Compound & Theory & Remark & Result \\
\hline
abstraction reaction SiCl(CH3)3 + SiCl3 → Si(CH3)3 + SiCl4 in the gas phase & ωB97M-V//ωB97X-D3(BJ) & - & ΔH_rxn at 298 K 39.3 kJ mol⁻¹; ΔGr at 1 bar and 100 °C 44.4 kJ mol⁻¹; ΔGr at 1 bar and 200 °C 45.9 kJ mol⁻¹; ΔGr at 1 bar and 300 °C 47.3 kJ mol⁻¹; ΔGr at 1 bar and 400 °C 48.8 kJ mol⁻¹ \\
VOCl3 + Si2H6 → V(SiH3O)(SiH3)Cl3 (addition, gas phase) & PW6B95-D3(BJ)//ωB97X-D3(BJ) & not checked against measurements; a species has a lower, rearranged form & ΔH_rxn at 298 K -37.2 kJ mol⁻¹ \\
gas-phase ligand exchange between TaBr5 and SiH2I2 to form TaBr4I and SiH2BrI & ωB97M-V//ωB97X-D3(BJ) & not checked against measurements & ΔH_rxn at 298 K 2.1 kJ mol⁻¹; ΔGr at 1 bar and 100 °C -3.0 kJ mol⁻¹; ΔGr at 1 bar and 200 °C -4.3 kJ mol⁻¹; ΔGr at 1 bar and 300 °C -5.6 kJ mol⁻¹; ΔGr at 1 bar and 400 °C -6.8 kJ mol⁻¹ \\
gas-phase ligand transfer SiF4 + Si(CH3)3N(CH3)2 → SiF3N(CH3)2 + SiF(CH3)3 & r2SCAN-D4//ωB97X-D3(BJ) & not checked against measurements & ΔH_rxn at 298 K -33.1 kJ mol⁻¹ \\